Calculated properties

Within r2SCAN+rVV10, BeZnTe2 (space group I-42d) is found to have a crystallographic density Dx of 5.46 g/cc, an energy above the convex hull of competing phases of 6 meV per atom and an atomisation energy per atom of 3.14 eV per atom.
Within r2SCAN+rVV10, Hg2GeSiSb4 (space group I-4) is found to have a crystallographic density Dx of 6.74 g/cc, an energy above the convex hull of competing phases of 113 meV per atom, an atomisation energy per atom of 2.56 eV per atom and a D(EF) of 0.01 per eV per atom.
Y2CO (space group R-3m) was studied in r²SCAN, where its crystallographic density Dx equals 5.57 g/cc, its energy above the convex hull of competing phases equals 8 meV per atom and its atomisation energy per atom equals 6.62 eV per atom.
Within r2SCAN+rVV10, Au2Pt7 (space group P-31m) is found to have a crystallographic density Dx of 20.90 g/cc, an energy above the convex hull of competing phases of 43 meV per atom, an atomisation energy per atom of 5.57 eV per atom and a D(EF) of 1.21 per eV per atom.
Within r2SCAN+rVV10, Bi3Sr5O (space group Pnma) is found to have a crystallographic density Dx of 5.84 g/cc, an energy above the convex hull of competing phases of 55 meV per atom, an atomisation energy per atom of 3.77 eV per atom and a D(EF) of 0.68 per eV per atom.
Within r2SCAN+rVV10, InCd2AgS4 (space group Pmn21) is found to have a crystallographic density Dx of 4.85 g/cc, an energy above the convex hull of competing phases of 4 meV per atom and an atomisation energy per atom of 3.27 eV per atom.
Cd5TeS4 (space group I-4) was studied in r2SCAN+rVV10, where its crystallographic density Dx equals 5.09 g/cc, its energy above the convex hull of competing phases equals 16 meV per atom and its atomisation energy per atom equals 2.86 eV per atom.
Within r2SCAN+rVV10, monoclinic tantalum trisulphide (space group P21/m) is found to have a crystallographic density Dx of 6.14 g/cc, an energy above the convex hull of competing phases of -58 meV per atom, an atomisation energy per atom of 5.36 eV per atom and a D(EF) of 0.10 per eV per atom. In the lab, it shows a density of 6.2 g/cm³ (monoclinic, X-ray diffraction).